Calculated properties

Calculations on a surface Mg atom (bonded to 5 O, and to Cl of the adsorbate; 0.3 Å above the adsorbate-free surface's top heavy atom) beside reacted SiMe3Cl (split into C3H9Si (on O) and Cl (on Mg)) on clean MgO(100) slab (coverage 0.71 per nm²) with r2SCAN ΔSCF on r2SCAN+rVV10 geometries (remark: its lab check passed, but had no case like this; other products may be lower) yield a ΔBE(Mg 2p3/2) vs. the substrate peak of 0.26 eV, an initial-state contribution to the Mg 2p3/2 core-level shift relative to the substrate peak of 0.07 eV and a relaxation contribution to the Mg 2p3/2 chemical shift with respect to the substrate peak of 0.19 eV.